Computed values

Within r2SCAN+rVV10 shifted to the HSE06 gap, Au₂SiTe₃ [Cc, monoclinic] is found to have a zero-frequency electronic refractive index of 3.63, an electronic dielectric constant of 13.2, a refractive index at a wavelength of 589 nm of 4.76, a Δn(λ → ∞) of 0.405, a birefringence at 589 nm of 0.749 and a threshold energy for direct absorption of 1 per micrometer of 1.44 eV.

Y₂Sc₃ [I4/mmm, tetragonal] was studied in r²SCAN, where its fractional change in magnetic moment per fractional change in volume equals 0.61 and its bulk modulus equals 45.5 GPa.

Within r²SCAN, Y₂ScPt₇P₃ [I-4m2, tetragonal] is found to have a spectral reflectance R(λ) at 450 nm of 47 %, a spectral reflectance R(λ) at 550 nm of 52 %, a spectral reflectance R(λ) at 633 nm of 51 % and a spectral reflectance R(λ) at 650 nm of 51 %.

Within r2SCAN+U shifted to the HSE06 gap, Mg2CoO4 [Fd-3m] is found to have a direct contribution to the absorption coefficient at 589 nm of 0.00 per μm and an ideal PCE at 0.5 μm absorber thickness (direct transitions only) of 7.6 %.